Calculated properties

We ran r2SCAN on an In atom (neighbours O at 2.12, 2.17, 2.21, 2.28 and 2.39 Å; H at 1.95 Å; nearest metal Ga at 3.07 Å; 1.95 Å from the defect) at an O vacancy holding two H (charge +1; as two H on metals; the missing O was bonded to 1 In and 3 Zn; nearest metals Zn at 1.8 Å, In at 2.0 Å, Zn at 2.1 Å, Zn at 3.0 Å and Zn at 3.1 Å) in low-density amorphous InGaZnO4 (4.75 g/cm³) (remark: a learned potential made the glass; the structure isn't a minimum in HSE06; this form is never the stable one in HSE06) and found that its net s spin on the atom (in its PAW sphere) is 0.007 electrons, its net p spin on the atom (in its PAW sphere) is 0.010 electrons and its net d spin on the atom (in its PAW sphere) is 0.004 electrons.

When an O atom (neighbours Ga at 1.84 Å (which has 3 O), Ga at 1.86 Å (4 O), Zn at 2.14 Å (4 O); 1.97 Å from the defect) at an O vacancy (charge +1; the missing O was bonded to 2 Ga and 1 Zn; nearest metals Ga at 1.5 Å, Ga at 2.0 Å, Zn at 2.1 Å, Ga at 3.3 Å and Ga at 3.4 Å) in a-Ga-Zn-O (cation ratio Ga:Zn = 1:1) is calculated with HSE06 on r2SCAN geometries (remark: a learned potential made the glass; this form is never the stable one in HSE06), the net s spin on the atom (in its PAW sphere) is 0.004 electrons and the net p spin on the atom (in its PAW sphere) is 0.054 electrons.

We ran LAK on r2SCAN geometries on an O atom (neighbours Ga at 1.86 Å (which has 3 O), Ga at 1.87 Å (4 O), Ga at 1.88 Å (4 O); 3.07 Å from the defect) at an O vacancy (charge +1; the missing O was bonded to 2 Ga and 1 Zn; nearest metals Ga at 1.6 Å, Zn at 1.9 Å, Ga at 2.5 Å, Ga at 3.0 Å and In at 3.5 Å) in amorphous 1:3:2 indium-gallium-zinc oxide (remark: a learned potential made the glass; it may ionize in a larger cell; this form is never the stable one in HSE06) and found that its net s spin on the atom (in its PAW sphere) is 0.008 electrons and its net p spin on the atom (in its PAW sphere) is 0.041 electrons.

We ran r2SCAN on an O atom (neighbours Ga at 1.83 Å (which has 4 O), Zn at 1.96 Å (5 O), In at 2.07 Å (6 O); 2.33 Å from the defect) at an O vacancy (charge +1; the missing O was bonded to 2 Ga and 1 Zn; nearest metals Ga at 1.5 Å, Ga at 1.6 Å, Zn at 3.0 Å, Zn at 3.1 Å and Zn at 3.5 Å) in amorphous 1:3:6 indium-gallium-zinc oxide (remark: a learned potential made the glass; this form is never the stable one in HSE06) and found that its net s spin on the atom (in its PAW sphere) is 0.006 electrons and its net p spin on the atom (in its PAW sphere) is 0.051 electrons.